Calculated properties

Calculations on BaLu₂PdO₅ in P4/mbm with DFT-HSE06 yield a calculated density of 9.262 g/cc, a mean nearest-neighbor separation of 2.179 Å, a cell parameter a of 6.438 Å, a length of lattice vector c of 5.828 Å and a mean Lu-site bond distance (CN = 8) of 2.377 Å. Calculations on Hg3S2Te in Cc (P1 order) with DFT-r2SCAN yield a calculated density of 7.566 g/cc, a mean nearest-neighbor separation of 2.610 Å, a cell parameter a of 7.517 Å, a lattice constant b of 13.07 Å, a length of lattice vector c of 7.513 Å and a cell angle beta (conventional cell) of 109.3 deg. With DFT-HSE06, we obtain for PbHfN₂ in P4/nmm a calculated density of 10.77 g/cc, a mean nearest-neighbor separation of 2.112 Å, a cell parameter a of 4.013 Å, a length of lattice vector c of 7.922 Å and a mean Pb-site bond distance (CN = 5) of 2.721 Å. Calculations on In₅AlP₃Sb₃ in Amm2 with DFT-PBEsol yield a calculated density of 6.225 g/cc, a mean nearest-neighbor separation of 2.690 Å, a cell parameter a of 17.66 Å, a lattice constant b of 5.593 Å, a length of lattice vector c of 5.723 Å and a mean P-site bond distance (CN = 6) of 2.794 Å.